Computed values

r2SCAN with HSE06 band edges run on luzonite Ga3AlAs4 [P-43m, No. 215], cobalt interstitial defect, ordered structure, atoms exchanged with the bulk elements (remark: a lower state may be missing; not checked against measurements) finished: formation energy with the Fermi level at midgap = 1.84 eV, q minimizing the formation energy E_f(q) at EF = Eg/2 above the VBM = 1 e
DFT-HSE06 run on cubic Al8SbAs7 [F-43m, No. 216], beryllium atom occupying an aluminum lattice site, ordered alloy, 16e site, 3 As + 1 Sb neighbours at a mean 2.49 Å, pure elements as reservoirs (remark: not checked against measurements) finished: formation energy with the Fermi level at midgap = 0.85 eV, q minimizing the formation energy E_f(q) at EF = Eg/2 above the VBM = -1 e, formation energy at the VBM for charge state 0 = 1.44 eV, formation energy at the VBM for charge state -1 = 1.69 eV
DFT-HSE06 run on magnesium aluminum oxide spinel, selenium atom occupying an oxygen lattice site, μi = μi(pure element) for every species (remark: not checked against measurements) finished: formation energy with the Fermi level at midgap = 6.71 eV, q minimizing the formation energy E_f(q) at EF = Eg/2 above the VBM = 0.00 e, formation energy at the VBM for charge state +4 = 0.42 eV, formation energy at the VBM for charge state +2 = 2.83 eV, formation energy at the VBM for charge state +1 = 4.58 eV, formation energy at the VBM for charge state 0 = 6.71 eV
rev-vdW-DF2 with HSE06 band edges run on Al2SbAs [P-4m2], interstitial Pd, an ordered alloy, with the pure elements as reservoirs (remark: a lower state may be missing; not checked against measurements) finished: formation energy with the Fermi level at midgap = 0.53 eV, q minimizing the formation energy E_f(q) at EF = Eg/2 above the VBM = 0.00 e
r2SCAN+rVV10 with HSE06 band edges run on galena (lead sulphide) [Fm-3m, No. 225], argon interstitial defect, μi = μi(pure element) for every species (remark: a lower state may be missing; not checked against measurements) finished: formation energy with the Fermi level at midgap = 3.14 eV, q minimizing the formation energy E_f(q) at EF = Eg/2 above the VBM = 0.00 e
rev-vdW-DF2 with HSE06 band edges run on tetragonal indium aluminum phosphide InAlP2 [P-4m2, No. 115], lead atom occupying an indium lattice site, μi = μi(pure element) for every species (remark: not checked against measurements) finished: formation energy with the Fermi level at midgap = 1.51 eV, q minimizing the formation energy E_f(q) at EF = Eg/2 above the VBM = 1 e
r2SCAN with HSE06 band edges run on cubic Zn4SeS3 [P-43m, No. 215], scandium atom occupying a zinc lattice site, ordered structure, atoms exchanged with the bulk elements (remark: not checked against measurements) finished: formation energy with the Fermi level at midgap = -1.83 eV, q minimizing the formation energy E_f(q) at EF = Eg/2 above the VBM = 1 e
DFT-HSE06 run on rhombohedral PZT 50/50 [R3m, No. 160], palladium atom occupying a titanium lattice site, μi = μi(pure element) for every species (remark: a hybrid suits this metal reservoir poorly; not checked against measurements) finished: formation energy with the Fermi level at midgap = 8.93 eV, q minimizing the formation energy E_f(q) at EF = Eg/2 above the VBM = -2 e, formation energy at the VBM for charge state 0 = 9.21 eV, formation energy at the VBM for charge state -1 = 10.98 eV, formation energy at the VBM for charge state -2 = 12.85 eV, formation energy at the VBM for charge state -4 = 17.73 eV
DFT-HSE06 run on Bi3SbTe6 [R-3m], interstitial K, an ordered alloy, with the pure elements as reservoirs (remark: a lower state may be missing; not checked against measurements) finished: formation energy with the Fermi level at midgap = -0.53 eV, q minimizing the formation energy E_f(q) at EF = Eg/2 above the VBM = 1 e, formation energy at the VBM for charge state +1 = -0.89 eV
r2SCAN+rVV10 with HSE06 band edges run on cristobalite-like germanium diselenide [I-42d, No. 122], nickel interstitial defect, μi = μi(pure element) for every species (remark: a lower state may be missing; not checked against measurements) finished: formation energy with the Fermi level at midgap = 0.47 eV, q minimizing the formation energy E_f(q) at EF = Eg/2 above the VBM = 1 e
rev-vdW-DF2 with HSE06 band edges run on triclinic Ge4Se3S [P-1, No. 2], oxygen atom occupying a sulfur lattice site, ordered structure, atoms exchanged with the bulk elements (remark: not checked against measurements) finished: formation energy with the Fermi level at midgap = -1.14 eV, q minimizing the formation energy E_f(q) at EF = Eg/2 above the VBM = 0.00 e
rev-vdW-DF2 with HSE06 band edges run on cubic indium aluminum arsenide InAl3As4 [P-43m, No. 215], iodine atom occupying an arsenic lattice site, ordered structure, atoms exchanged with the bulk elements (remark: not converged with the cell's size; not checked against measurements) finished: formation energy with the Fermi level at midgap = 1.83 eV, q minimizing the formation energy E_f(q) at EF = Eg/2 above the VBM = 2 e
rev-vdW-DF2 with HSE06 band edges run on hafnon (hafnium orthosilicate), vanadium atom occupying a hafnium lattice site, μi = μi(pure element) for every species (remark: not checked against measurements) finished: formation energy with the Fermi level at midgap = 5.33 eV, q minimizing the formation energy E_f(q) at EF = Eg/2 above the VBM = -1 e
DFT-HSE06 run on HfZrO4 [P-1], Ag on Hf's site, an ordered alloy, with the pure elements as reservoirs (remark: a hybrid suits this metal reservoir poorly; not checked against measurements) finished: formation energy with the Fermi level at midgap = 11.56 eV, q minimizing the formation energy E_f(q) at EF = Eg/2 above the VBM = -2 e, formation energy at the VBM for charge state +1 = 12.28 eV, formation energy at the VBM for charge state -1 = 14.95 eV, formation energy at the VBM for charge state -2 = 17.01 eV, formation energy at the VBM for charge state -3 = 19.90 eV
DFT-HSE06 run on In3AlAs4 [P-43m], Nb on Al's site, an ordered alloy, with the pure elements as reservoirs (remark: a hybrid suits this metal reservoir poorly; not checked against measurements) finished: formation energy with the Fermi level at midgap = 1.78 eV, q minimizing the formation energy E_f(q) at EF = Eg/2 above the VBM = 0.00 e, formation energy at the VBM for charge state +2 = 1.09 eV, formation energy at the VBM for charge state +1 = 1.28 eV, formation energy at the VBM for charge state 0 = 1.78 eV
rev-vdW-DF2 with HSE06 band edges run on zinc-blende boron phosphide, barium atom occupying a boron lattice site, μi = μi(pure element) for every species (remark: not converged with the cell's size; not checked against measurements) finished: formation energy with the Fermi level at midgap = 8.67 eV, q minimizing the formation energy E_f(q) at EF = Eg/2 above the VBM = 0.00 e
r2SCAN with HSE06 band edges run on MgZn7Se8 [F-43m], Gd on Zn's site, an ordered alloy, on the 4b site with 4 Se neighbours at a mean 2.47 Å, with the pure elements as reservoirs (remark: the guest's 4f shell is frozen; not checked against measurements) finished: formation energy with the Fermi level at midgap = -1.97 eV, q minimizing the formation energy E_f(q) at EF = Eg/2 above the VBM = 1 e
rev-vdW-DF2 with HSE06 band edges run on macedonite (lead titanium oxide), scandium atom occupying a lead lattice site, μi = μi(pure element) for every species (remark: not checked against measurements) finished: formation energy with the Fermi level at midgap = -4.74 eV, q minimizing the formation energy E_f(q) at EF = Eg/2 above the VBM = 1 e
rev-vdW-DF2 with HSE06 band edges run on rhombohedral bismuth(III) telluride, scandium atom occupying a bismuth lattice site, μi = μi(pure element) for every species (remark: not checked against measurements) finished: formation energy with the Fermi level at midgap = -2.29 eV, q minimizing the formation energy E_f(q) at EF = Eg/2 above the VBM = 0.00 e
r2SCAN+rVV10 with HSE06 band edges run on cubic Al4Sb3As [P-43m, No. 215], silicon atom occupying an antimony lattice site, ordered structure, atoms exchanged with the bulk elements (remark: not checked against measurements) finished: formation energy with the Fermi level at midgap = 1.03 eV, q minimizing the formation energy E_f(q) at EF = Eg/2 above the VBM = -1 e
rev-vdW-DF2 with HSE06 band edges run on tetragonal zirconium orthosilicate [I4_1/amd, No. 141], phosphorus interstitial defect, μi = μi(pure element) for every species (remark: a lower state may be missing; an unsure finite-size correction; not checked against measurements) finished: formation energy with the Fermi level at midgap = 5.40 eV, q minimizing the formation energy E_f(q) at EF = Eg/2 above the VBM = 3 e
r2SCAN with HSE06 band edges run on monoclinic Al7BN8 [Cm, No. 8], gold atom occupying an aluminum lattice site, ordered alloy, 4b site with 4 N nearest neighbors at an average distance of 1.90 Å, chemical potentials set to those of the pure elements (remark: not converged with the cell's size; not checked against measurements) finished: formation energy with the Fermi level at midgap = 7.33 eV, q minimizing the formation energy E_f(q) at EF = Eg/2 above the VBM = -1 e
DFT-HSE06 run on monoclinic BiSbTe3 [P2/m, No. 10], yttrium atom occupying an antimony lattice site, ordered structure, atoms exchanged with the bulk elements (remark: an unsure finite-size correction; a hybrid suits this metal reservoir poorly; not checked against measurements) finished: formation energy with the Fermi level at midgap = -3.76 eV, q minimizing the formation energy E_f(q) at EF = Eg/2 above the VBM = 0.00 e, formation energy at the VBM for charge state 0 = -3.76 eV
DFT-HSE06 run on monoclinic tungstic oxide [P2_1/c, No. 14], iron interstitial defect, μi = μi(pure element) for every species (remark: a lower state may be missing; a hybrid suits this metal reservoir poorly; not checked against measurements) finished: formation energy with the Fermi level at midgap = -3.85 eV, q minimizing the formation energy E_f(q) at EF = Eg/2 above the VBM = 3 e, formation energy at the VBM for charge state +4 = -9.13 eV, formation energy at the VBM for charge state +3 = -8.60 eV, formation energy at the VBM for charge state +2 = -6.29 eV, formation energy at the VBM for charge state +1 = -3.31 eV
DFT-HSE06 run on AlSb [F-43m], Cd on Al's site, with the pure elements as reservoirs (remark: not checked against measurements) finished: formation energy with the Fermi level at midgap = 0.54 eV, q minimizing the formation energy E_f(q) at EF = Eg/2 above the VBM = -1 e, formation energy at the VBM for charge state -1 = 1.42 eV